Simulation summary

rev-vdW-DF2 run on reaction HI* → H* + I* on Ru(0001) precovered with 1.3 dmpd per nm², 1.59 nm² cell, dmpd: 2,4-dimethylpentadienyl (remark: this method missed its lab check on clean surfaces' barriers; an adsorbed state may be short-lived; the saddle is mainly another motion than the bond's breaking) finished: activation barrier relative to the adsorbed reactant = 0.24 eV
rev-vdW-DF2 run on reaction Rh(C2H4)2(Cp)* → Rh(C2H4)2* + (Cp)* on Rh(111) precovered with 1.9 (Cp) per nm², 1.57 nm² surface supercell (remark: this method missed its lab check on clean surfaces' barriers; only an estimate, as no saddle converged) finished: activation barrier relative to the adsorbed reactant = 0.80 eV